Formula & Symmetry & Theory & Mg–Pd nearest-neighbor distance [angstrom] & Mg–In nearest-neighbor distance [angstrom] & La–Pd nearest-neighbor distance [angstrom] \\
\hline
hexagonal In$_{2}$PdMg$_{3}$La$_{3}$ & P$\bar{6}$2m, #189 & r2SCAN & 2.97 & 3.05 & 3.07 \\